DFT results

Task: estimate the DFT-PBEsol result for trigonal GeSi3O8 (P3).
Answer: unit-cell parameter a 5.083 Å, lattice parameter c 8.753 Å, density 2.416 g/cm^3, mean NN distance 1.626 Å, minimum first-shell distance around Ge 1.719 Å and first-shell Ge bond distance (max.) 1.738 Å